First-principles data

[r²SCAN ΔSCF on r²SCAN+rVV10 geometries] ZrO₂(1̄11) (monoclinic, hydroxylated, bridging OH at 4.5 nm⁻²), I atom (bonded to C, and to Zr of the surface) of intact adsorbed EtI, coverage 0.75 per nm² (remark: its lab check passed, but had no case like this): I 3d5/2 BE (vs. E_vac of the adsorbate-free surface, one-point calibration to experiment) = 625.69 eV
[HSE06 hybrid DFT] hexagonal La₂O₃, (N_{O} + Zr_{La}) complex, charge +1, spin 1/2, on the O site with 6 La at a mean 2.73 Å, about C1 symmetry, nucleus: La with 7 O at 2.35 to 2.79 Å, 4.85 Å from the atom with the most spin (remark: this charge is never the stable one): ∫(ρ↑ − ρ↓) dV over the atom's Voronoi cell = 0.002 electrons, Np↑ − Np↓ in the atom's PAW sphere = 0.001 electrons
[r2SCAN meta-GGA] cubic BN (F-43m) doped with Si on 3.12% of the N sites (2.7×10²¹ cm⁻³), periodic array of neutral dopants, at the undoped r2SCAN lattice, site symmetry 3m, no spin-orbit coupling (remark: not checked against measurements; another form is close in energy, and other methods may prefer it): calculated mean energy of the 2nd-lowest spin-majority impurity band within the band gap above the VB edge = 1.80 eV, calculated second-lowest majority-spin in-gap impurity band bottom above the VBM = 1.63 eV, calculated top of the second-lowest majority-spin impurity band in the gap above the valence band edge = 2.04 eV, filled fraction of the second-lowest in-gap impurity band (majority spin) = 100 %, second-lowest majority-spin in-gap impurity-band weight on Si = 26 %, contribution of the neighbors of Si to the second-lowest majority-spin impurity band in the gap = 31 %
[r2SCAN meta-GGA] amorphous Ga-Zn mixed oxide with a molar Ga-to-Zn ratio of 2:1, O atom (bonded to 2 Ga and 2 Zn; 2.92 Å from the defect) at an O vacancy holding one H (charge -1; as H on metal; the missing O was bonded to 3 Ga; nearest metals Ga at 1.7 Å, Ga at 1.8 Å, Ga at 2.2 Å, Zn at 2.9 Å and Ga at 3.1 Å) (remark: not checked against measurements; a learned potential made the glass; metals trap two of the electrons; without the cell's charged background, about 0.2 eV higher per unit of positive charge; with the core hole its sign may differ): O 1s BE shift (initial state only) vs. mean O BE of the defect-free film = -0.09 eV, initial-state oxygen 1s core-electron binding energy minus that of the same atom without the defect = 0.00 eV
[transition-state theory on r²SCAN+rVV10] Si(100)-(2×1):H (one H per dimer atom), reaction Si-H* + SiH3(NMe2) → Si-SiH3* + HNMe2 (ligand exchange on a hydrogen-ended surface), 1.18 nm² cell (remark: not checked against measurements): log10 of the rate constant (s⁻¹) for reaction from the adsorbed state at 300 °C = 2.8, log10 of the rate constant (s⁻¹) for reaction from the adsorbed state at 400 °C = 4.1
[rev-vdW-DF2] amorphous SiO2 with 4.1 OH per nm², band of the O-H stretch of hydrogen-bonded OH bonded to Si (the higher in wavenumber of 2 such; one mode per cell) at the reacting site before the step O-H* + SiMe3(OMe) → O-SiMe2(OMe)* + CH4, 1.5 nm² cell (remark: one small patch, and a learned potential made the glass): average length of the stretching bonds = 0.985 Å
[harmonic transition-state theory on r²SCAN+rVV10//rev-vdW-DF2] reaction Ir(MeCp)(cod)* → Ir(cyclo[CCH2CH2CHCHCH2CH2CH])(MeCp)* + H* on Ir(211) precovered with 5.5 H per nm², 1.82 nm² cell, cod: 1,5-cyclooctadiene (remark: the same calculation in rev-vdW-DF2 missed its lab check on clean surfaces' barriers; the barrier may be far too high, as the path may not begin at the reactant's lowest pose; any barrier to entering the layer is left out; may be too fast, as any rise to the separated fragments isn't counted): log10 of the reactive sticking probability at 300 °C, assuming no blocking by the layer = 0.0
[HSE06 ΔSCF on r²SCAN+rVV10 geometries] hydroxylated m-HfO₂(1̄11) with terminal and bridging OH coverages of 2.3 and 2.3 nm⁻², N atom (bonded to H, and to O and 2 Hf of the surface) of intact adsorbed NH, coverage 0.76 per nm² (remark: its lab check passed, but had no case like this): N 1s BE (vs. E_vac of the adsorbate-free surface, one-point calibration to experiment) = 404.55 eV